Simulation summary

Formula  Symmetry  Case  Functional  Result
(101̄0) Pb₂MgS₂Se surface  P3̄m1, No. 164  14.0 Å film  HSE06  electron affinity (EA) 3.79 eV
(1 0 0) AuPtW surface  P4/nmm, No. 129  5.5 Å film  TM  vacuum work function 4.99 eV